Computed values

When a free-standing (111) film of 5 cation layers cut from monoclinic (P21/c) ZrO2 (with 4 × (O added as a peroxide) on each face per 49 Å² cell) is calculated with one-shot HSE06 on r²SCAN+rVV10 orbitals and geometries (remark: not checked against measurements), the surface energy per unit area (mean of both faces, relative to the crystal and free O2 at 0 K) is 2.1 J m⁻², the E − E_ref (ref.: bulk monoclinic P21/c with isolated O2 at 0 K) is 639.2 meV per cation, the energy to add oxygen from O2 to the adsorbate-free film as peroxide, per added atom (negative if downhill) is 0.640 eV and the ΔIP vs. bare film (bulk VBM reference, mean of both surfaces) is 1.20 eV.
When a vacuum-separated Hf0.5Zr0.5O2 (101) slab containing 4 cation planes and constructed from the tetragonal structure (space group P42/nmc) (indexed with a = 3.6 Å, b = 3.6 Å, c = 5.2 Å, alternating Hf/Zr layers, no adsorbates) is calculated with LDA on r²SCAN+rVV10 geometries (remark: not checked against measurements), the surface energy per unit area (mean of both faces) is 1.4 J m⁻², the E_rel (reference: bulk monoclinic P21/c) is 591.4 meV per cation, the ΔE_bulk of the parent phase relative to the m-phase (P21/c) is 84.7 meV per cation and the absolute electrostatic potential energy difference between the vacuum regions on either side of the slab is 0.01 eV.
When a slab model of the orthorhombic Pca21 HfO2 (001) surface (free-standing, 6 cation layers) (polar direction [001], N substituting for lattice O (positive face) and adsorbed H⁺ (negative face), each at 1 per 26 Å² cell) is calculated with one-shot HSE06 on r²SCAN+rVV10 orbitals and geometries (remark: not checked against measurements), the surface energy per unit area (mean of both faces, relative to the crystal and free NH3 and H2O at 0 K) is 2.3 J m⁻², the ΔE vs. bulk m-phase (P21/c) and free NH3 and H2O at 0 K is 707.7 meV per cation and the ΔE_bulk of the parent phase relative to the m-phase (P21/c) is 71.9 meV per cation.